Mo8CuAg (P-1) was studied in vdW-DF2 (remark: doubtful: it includes the strain energy of another functional's geometry), where its E_f equals 0.37 eV/atom.
Within optB86b-vdW, Mo3AlGa2Sb3 (Fmm2) (-2.4% biaxial strain in the (100) plane) is found to have a calculated energy band gap of 0.00 eV.
Within LDA, Mg3Y2Mn (P4/mmm) is found to have a net spin moment of 0.59 Bohr magnetons per atom.
Within HISS, Ca2SnO4 (Pbam) ((001) biaxial strain, ε_∥ = +3%, ε_⊥ = 0) (remark: without LO-TO splitting) is found to have a highest Γ-point phonon frequency of 630 cm-1.
BeZn7S5Se3 (P3m1) was studied in PBEsol, where its softest optical mode frequency at q = 0 (negative if unstable) equals 30.83 cm-1, its direction-averaged optical dielectric constant equals 6.413, its direction-averaged lattice contribution to the thermal conductivity at 300 K equals 14.07 W/(m·K), its lattice thermal conductivity perpendicular to the c axis at 300 K equals 15.73 W/(m·K), its lattice thermal conductivity parallel to c (300 K) equals 10.77 W/(m·K) and its directionally averaged lattice thermal conductivity at 300 K without isotope scattering equals 14.76 W/(m·K).
La2PSe (P4/mmm) (on the lattice of La2AsSe) was studied in LDA+SOC, where its electronic DOS in a window of about ±0.2 eV centered on the Fermi energy equals 0.390 states/eV per atom and its mean magnitude of the group velocity on the Fermi surface equals 6.546 10⁵ m/s.
Within optB86b-vdW, TiIrAl3 (P3m1) is found to have an E_f of -0.49 eV/atom.
Within mBEEF, MgCdHgSnO4 (Cm) is found to have an electronic DOS in a window of about ±0.2 eV centered on the Fermi energy of 0.090 states/eV per atom.